DFT results

Within GGA-PBEsol, the (11-20) surface of TiMo2RuN4 (space group P-3m1) (5.7 Å film) is found to have an electron work function of 4.1 eV.
The (0001) surface of hcp Ba (slab thickness = 10.7 Å) was studied in GGA-PBEsol, where its electron work function equals 2.4 eV. In the lab, Ba (Im-3m) shows a work function of 2.48 eV (polycrystal, photoelectric).